Calculated properties

## dissociation of rearranged BH(AsH$_3$)⁺ into B(AsH$_3$) and H⁺ in the gas phase
ωB97M-V//ωB97X-D3(BJ) results
remark: not checked against measurements
reaction energy for dissociation at 0 K: 10.89 eV

## gas-phase dissociation SnMe(OH)3⁺ → Sn(OH)3 + CH3⁺
ωB97M-V//ωB97X-D3(BJ) results
remark: not checked against measurements
reaction energy for dissociation at 0 K: 2.70 eV

## H⁻ + Ge(OH)$_3$ dissociation channel of isolated GeH(OH)$_3$⁻
ωB97M-V//ωB97X-D3(BJ) results
remark: not checked against measurements; the ion is at best metastable
reaction energy for dissociation at 0 K: 2.43 eV

## InF$_2$Cl⁺ → F⁺ + InFCl in the gas phase
ωB97M-V//ωB97X-D3(BJ) results
remark: not checked against measurements
reaction energy for dissociation at 0 K: 10.13 eV

## gas-phase dissociation MgH(OiPr)⁻ → MgH⁻ + OiPr
ωB97M-V//ωB97X-D3(BJ) results
remark: not checked against measurements
reaction energy for dissociation at 0 K: 3.51 eV

## fragmentation of gaseous Zr(O)H⁺ to ZrO⁺ and a neutral H atom
ωB97M-V//ωB97X-D3(BJ) results
remark: not checked against measurements
reaction energy for dissociation at 0 K: 2.51 eV

## dissociation of InHF$_2$⁻ into InF$_2$⁻ and H in the gas phase
ωB97M-V//ωB97X-D3(BJ) results
remark: not checked against measurements
reaction energy for dissociation at 0 K: 1.28 eV

## fragmentation of gaseous MoCl(NH$_2$)⁺ to Mo(NH$_2$)⁺ and a neutral Cl atom
ωB97M-V//ωB97X-D3(BJ) results
remark: not checked against measurements
reaction energy for dissociation at 0 K: 3.53 eV